Cr on In's site in bixbyite In2O3 [Ia-3] (on the In site with 6 O neighbours at a mean 2.19 Å, net spin 2 μB at charge +1 and 3 μB at charge 0, in a metastable form at charge 0) was studied in hybrid DFT (HSE06) (remark: such barriers missed their lab check, and real ones can be far lower), where its classical e⁻ capture barrier (CCD curve crossing, q_initial = +1) equals 0.00 eV and its non-radiative electron-capture barrier by Marcus theory, starting from charge state +1 equals 0.00 eV.

Within rev-vdW-DF2//r²SCAN+rVV10, RuCp2 adsorbed on bare Si0.5Ge0.5(100), with buckled dimers (p(2×2)) (molecular adsorbate, areal density 0.82 nm⁻²) (remark: the same calculation in r2SCAN+rVV10 missed its lab check; partly dissociated, with a bond stretched by over 18%; one random arrangement of the alloy) is found to have an energy of adsorption, negative when adsorption is favorable of -1.43 eV.

Within RPBE at r²SCAN's lattice, a H interstitial defect neighboring interstitial O in ZnGaInO₄ [P2/m] (Ga and Zn ordered in rows, charge -1, C1 but nearly Cs symmetry, local vibrational mode: the 3rd highest of 4 found about its light atoms) (remark: its lab check passed, but had no case like this; the defect has a further local mode, which wasn't calculated) is found to have a harm. freq. of 795 cm^-1.

A freestanding 1.05 nm (110) film of AlRh [Pm3̄m] (5 atomic planes, ordered array of 8 F adatoms per nm² on the upper surface) was studied in PBEsol on rescaled r²SCAN geometries, where its DOS(EF) normalised by the number of atoms in the conductor equals 0.350 states/(eV atom).